* amorphous InGaZnO4, Zn atom (bonded to 4 O at 1.94 to 2.05 Å), defect-free, quenched sample 1: r2SCAN meta-GGA (remark: such values missed their lab check; a learned potential made the glass) quadrupole coupling C_Q of ⁶⁷Zn -17.5 MHz, field-gradient asymmetry η 0.81
* amorphous In-Ga-Zn oxide (In:Ga:Zn = 5:1:6), Zn atom (bonded to 4 O; 3.75 Å from the defect) at an O vacancy holding one H (charge -1; as H on metal; the missing O was bonded to 1 In, 1 Ga and 1 Zn; nearest metals In at 1.7 Å, In at 2.0 Å, In at 2.3 Å, Zn at 2.3 Å and Zn at 3.7 Å): HSE06 on r2SCAN geometries (remark: such values missed their lab check; a learned potential made the glass; the structure isn't a minimum in HSE06; metals trap two of the electrons, and in HSE06 such forms are almost never as stable as charge +1) quadrupole coupling C_Q of ⁶⁷Zn -15.5 MHz
* amorphous In-Zn-O with In:Zn = 1:5, Zn atom (bonded to 4 O; 3.73 Å from the defect) at an O vacancy holding two H (charge 0; as two H on metals; the missing O was bonded to 3 In; nearest metals In at 2.0 Å, In at 2.3 Å, In at 2.8 Å, Zn at 3.5 Å and Zn at 3.6 Å): r2SCAN meta-GGA (remark: such values missed their lab check; a learned potential made the glass) quadrupole coupling C_Q of ⁶⁷Zn -17.2 MHz, field-gradient asymmetry η 0.42
* In-Ga-Zn oxide (amorphous, 5:1:3 metal atomic ratio), Zn atom (bonded to 4 O; 3.78 Å from the defect) at an O vacancy holding one H (charge +1; as H on metal; the missing O was bonded to 2 In and 2 Zn; nearest metals Zn at 1.7 Å, In at 2.5 Å, In at 2.7 Å, Zn at 2.8 Å and Ga at 3.1 Å): LAK on r2SCAN geometries (remark: such values missed their lab check; a learned potential made the glass; includes a lasting rearrangement of the glass) quadrupole coupling C_Q of ⁶⁷Zn 14.2 MHz
* In-Ga-Zn oxide (amorphous, 2:1:2 metal atomic ratio), Zn atom (bonded to 4 O at 1.96 to 2.10 Å), defect-free, quenched sample 2: r2SCAN with semicore states (remark: such values missed their lab check; a learned potential made the glass) quadrupole coupling C_Q of ⁶⁷Zn 31.8 MHz
* amorphous In-Zn-O with In:Zn = 1:3, Zn atom (bonded to 4 O; 2.40 Å from the defect) at interstitial H (charge -1; as H on metal; nearest metals In at 2.0 Å, In at 2.1 Å, Zn at 2.4 Å, Zn at 2.6 Å and Zn at 2.7 Å): LAK on r2SCAN geometries (remark: such values missed their lab check; a learned potential made the glass; usually not the lowest form at this charge) quadrupole coupling C_Q of ⁶⁷Zn -25.5 MHz
* In-Ga-Zn oxide (amorphous, 1:1:2 metal atomic ratio), Zn atom (bonded to 4 O; 3.99 Å from the defect) at an O vacancy (charge +2; the missing O was bonded to 1 In, 1 Ga and 2 Zn; nearest metals Zn at 1.8 Å, In at 2.3 Å, Zn at 2.5 Å, Zn at 3.0 Å and Ga at 3.1 Å): r2SCAN meta-GGA (remark: such values missed their lab check; a learned potential made the glass; includes a lasting rearrangement of the glass) quadrupole coupling C_Q of ⁶⁷Zn 19.1 MHz, field-gradient asymmetry η 0.87
* amorphous In-Zn-O with In:Zn = 1:2, Zn atom (bonded to 4 O; 3.77 Å from the defect) at interstitial H (charge +1; as a hydroxyl; nearest metals Zn at 2.5 Å, In at 2.5 Å, In at 2.7 Å, In at 2.7 Å and In at 2.8 Å): LAK on r2SCAN geometries (remark: such values missed their lab check; a learned potential made the glass) quadrupole coupling C_Q of ⁶⁷Zn -20.1 MHz